First-principles data

Calculations on W on Si's site at the perfect 60° dislocation in Si (Fd-3m) (Burgers vector 1/2⟨110⟩, line along ⟨110⟩, glide plane (111), core structure: glide set, with a 5/7 ring and its core atoms paired along the line, one defect per 15.4 Å of line) with DFT (r2SCAN) (remark: this method missed its lab check) yield a binding energy to the dislocation (positive if they attract, Fermi level 0.21 eV above the valence band) of 1.17 eV and a binding energy to the dislocation (positive if they attract, Fermi level 0.34 eV above the valence band) of 1.06 eV.
With HSE06 on r2SCAN geometries, we obtain for germanium on the arsenic sublattice at the As-core 90° Shockley partial dislocation in GaAs (F-43m, cubic) (Burgers vector 1/6⟨112⟩, line along ⟨110⟩, glide plane (111), core structure: glide set, with the double-period reconstruction, one defect per 16.0 Å of line) (remark: the same calculation in r2SCAN missed its lab check in Si; includes the potential of a charged line, which depends on the cell) a binding energy to the dislocation (positive if they attract, Fermi level 0.25 eV above the valence band) of 0.95 eV and a binding energy to the dislocation (positive if they attract, Fermi level 1.11 eV above the valence band) of 0.95 eV.
With DFT (r2SCAN), we obtain for Ge_In substitutional defect in the In core of a 60° full dislocation in InP (F-43m, cubic) (Burgers vector 1/2⟨110⟩, line along ⟨110⟩, glide plane (111), core structure: glide set, with a 5/7 ring and a single period, one defect per 16.7 Å of line) (remark: this method missed its lab check in Si; includes the potential of a charged line, which depends on the cell) a binding energy to the dislocation (positive if they attract, charge +1) of 0.50 eV.
Calculations on Sc_Ga at an (a+c)-type threading mixed dislocation in GaN (P63mc, hexagonal) (b = 1/3⟨11-23⟩, line direction [0001], slip plane (1-100), lowest-energy core found, one defect every 10.4 Å along the line) with HSE06 on r2SCAN geometries (remark: the same calculation in r2SCAN missed its lab check in Si; may not be converged with the cell's size; the clean core glided as it trapped holes) yield a binding energy to the dislocation (positive if they attract, Fermi level 1 eV above the valence band) of 1.30 eV and a binding energy to the dislocation (positive if they attract, Fermi level 2.79 eV above the valence band) of 1.30 eV.
Calculations on Co on an interstitial site at the Shockley partial with a 90° angle between Burgers vector and dislocation line in Ge (Fd-3m, cubic) (Burgers vector 1/6⟨112⟩, line along ⟨110⟩, glide plane (111), core structure: glide set, with the double-period reconstruction, one defect per 16.1 Å of line) with HSE06 on r2SCAN geometries (remark: the same calculation in r2SCAN missed its lab check in Si; an electronic state is unsure) yield a binding energy to the dislocation (positive if they attract, Fermi level 0.04 eV above the valence band) of 0.14 eV and a binding energy to the dislocation (positive if they attract, Fermi level 0.61 eV above the valence band) of 0.73 eV.
With RPBE on PBEsol geometries, we obtain for In on Ta's site at the 1/2⟨111⟩ edge dislocation in Ta (Im-3m) (Burgers vector 1/2⟨111⟩, line along ⟨112⟩, glide plane (110), one defect per 8.0 Å of line) (remark: the same calculation in r2SCAN missed its lab check) a binding energy to the dislocation (positive if they attract) of 0.20 eV.
With DFT (r2SCAN), we obtain for Zn substituting for Al at the P core of a 30° Shockley partial in AlP (F-43m, cubic) (Burgers vector 1/6⟨112⟩, line along ⟨110⟩, glide plane (111), core structure: glide set, with its core atoms paired along the line, one defect per 15.5 Å of line) (remark: this method missed its lab check in Si; includes the potential of a charged line, which depends on the cell) a binding energy to the dislocation (positive if they attract, Fermi level 1.04 eV above the valence band) of 0.42 eV and a binding energy to the dislocation (positive if they attract, Fermi level 1.38 eV above the valence band) of 0.42 eV.